First-principles data

La2Cu5Ge3 (space group P4mm), spin-orbit: if heavy / r²SCAN / minimum eigenvalue of the electron-phonon resistivity tensor ρe-ph at 300 K: 26.07 micro-ohm cm / ρ_max/ρ_min over crystal directions: 1.11 / electrical resistivity due to phonon scattering at 77 K in the Ziman approximation, using r2SCAN with any correction for spin-orbit interaction: 5.55 micro-ohm cm / temperature coefficient of the phonon-limited resistivity at 300 K (r2SCAN, with any spin-orbit correction): 0.348 % per K / electron Drude lifetime τD at T = 300 K from r2SCAN, with spin–orbit correction if any: 8.9 fs / Drude plasma frequency from r2SCAN, SOC-corrected where applicable: 4.44 eV
BaCu2Ge (space group Pmmn) / r²SCAN / minimum eigenvalue of the electron-phonon resistivity tensor ρe-ph at 300 K: 19.61 micro-ohm cm